{"formula": "B2 CsI", "xc": "PBE+D3(BJ)", "⟨ε_∞⟩": 3.348, "mean long-wavelength refractive index": 1.830, "Δn (n_e − n_o)": 0.000, "experiment": "electronic permittivity = 3 (table mostly at 300 K), refractive index = 1.8 (at 589 nm)"}